HSE06 hybrid DFT run on SrCrIrO6 in #149 finished: computed VBM–CBM gap = 1.71 eV
r2SCAN+U run on CoFeSbO6 in P-31c finished: computed VBM–CBM gap = 0.90 eV
HSE06 hybrid DFT run on Tl4InSbCl12 in #123 finished: computed VBM–CBM gap = 2.34 eV
r2SCAN meta-GGA run on AgCo2Te4 in #227 finished: computed VBM–CBM gap = 0.00 eV
GW (G₀W₀@r2SCAN) run on CoPO4 in Pnma finished: computed VBM–CBM gap = 1.97 eV
HSE06 hybrid DFT run on Sr5CaAl2O8F2 in Fmm2 finished: computed VBM–CBM gap = 6.00 eV
HSE06 hybrid DFT run on Cs3NaSi4 in #63 finished: computed VBM–CBM gap = 1.84 eV
HSE06 hybrid DFT run on YWO4Br in #12 finished: computed VBM–CBM gap = 3.34 eV
HSE06 hybrid DFT run on Cu3Cr9Se16 in #160 finished: computed VBM–CBM gap = 0.00 eV
HSE06 hybrid DFT run on SrBr2·2H2O in #15 finished: computed VBM–CBM gap = 5.46 eV
HSE06 hybrid DFT run on beta-lithium sodium sulfate in #159 finished: computed VBM–CBM gap = 7.69 eV
HSE06 hybrid DFT run on YPt3P in #107 finished: computed VBM–CBM gap = 0.00 eV
r2SCAN meta-GGA run on CrFeSi2 in #4 finished: computed VBM–CBM gap = 0.00 eV
HSE06 hybrid DFT run on C5H2Br2S3 in P21/c finished: computed VBM–CBM gap = 3.75 eV
HSE06 hybrid DFT run on Cs2PbCdBr6 in #225 finished: computed VBM–CBM gap = 2.61 eV
HSE06 hybrid DFT run on CdSnSb2 in #122 finished: computed VBM–CBM gap = 0.19 eV